First-principles data

With PBEsol, we obtain for the (1 0 0) surface of ordered Mg0.4Cd0.4Zn0.2S [#44] (4.0 Å thick film) an E_vac − E_CBM of 3.59 eV.